Cs2LiMnCl6 (C2/m) by r²SCAN+U+rVV10 → mean Bader basin volume (Cs) 36.0 Å³, mean Bader basin volume (Li) 3.4 Å³, mean Bader basin volume (Mn) 9.4 Å³, mean Bader basin volume (Cl) 30.0 Å³
CaAgAuIn (F-43m) by r2SCAN → mean Bader basin volume (Ca) 12.8 Å³, mean Bader basin volume (Ag) 22.9 Å³, mean Bader basin volume (Au) 27.5 Å³, mean Bader basin volume (In) 21.9 Å³
C15H12FN3O2 (P-1) by r²SCAN+rVV10 → mean Bader basin volume (C) 9.3 Å³, mean Bader basin volume (H) 5.8 Å³, mean Bader basin volume (O) 15.9 Å³, mean Bader basin volume (N) 17.3 Å³, mean Bader basin volume (F) 15.6 Å³
chromium germanium tritelluride (CrGeTe₃) (R3̄, No. 148) by r²SCAN+rVV10 → mean Bader basin volume (Cr) 12.7 Å³, mean Bader basin volume (Ge) 19.7 Å³, mean Bader basin volume (Te) 36.4 Å³
CaAl2Sb2O7 (R32) by r2SCAN → mean Bader basin volume (Ca) 13.1 Å³, mean Bader basin volume (Al) 3.5 Å³, mean Bader basin volume (Sb) 21.5 Å³, mean Bader basin volume (O) 17.0 Å³
cobalt(III) phosphate (CoPO₄) (Pnma, No. 62) by r²SCAN+U → mean Bader basin volume (Co) 8.0 Å³, mean Bader basin volume (P) 2.8 Å³, mean Bader basin volume (O) 14.1 Å³
Hf₂TiGa intermetallic (P4/mmm, No. 123) by r2SCAN → mean Bader basin volume (Hf) 18.8 Å³, mean Bader basin volume (Ti) 13.9 Å³, mean Bader basin volume (Ga) 22.7 Å³
Sr₂BiIrO₆ (strontium bismuth iridium oxide) (P2₁/c, No. 14) by r2SCAN → mean Bader basin volume (Sr) 16.4 Å³, mean Bader basin volume (Bi) 16.7 Å³, mean Bader basin volume (Ir) 11.5 Å³, mean Bader basin volume (O) 13.6 Å³
La₄Rh₂I (lanthanum rhodium iodide) (R3̄m, No. 166) by r²SCAN+rVV10 → mean Bader basin volume (La) 29.5 Å³, mean Bader basin volume (Rh) 32.0 Å³, mean Bader basin volume (I) 43.4 Å³
Ag₂TeSe₄ (Pbam, No. 55) by r²SCAN+rVV10 → mean Bader basin volume (Ag) 19.3 Å³, mean Bader basin volume (Te) 25.8 Å³, mean Bader basin volume (Se) 26.9 Å³
Ru₂TaIn intermetallic (P4/mmm, No. 123) by r2SCAN → mean Bader basin volume (Ru) 17.9 Å³, mean Bader basin volume (Ta) 13.5 Å³, mean Bader basin volume (In) 14.3 Å³
Ti₃InO (titanium indium oxide) (Pm3̄m, No. 221) by r2SCAN → mean Bader basin volume (Ti) 12.2 Å³, mean Bader basin volume (In) 27.3 Å³, mean Bader basin volume (O) 10.1 Å³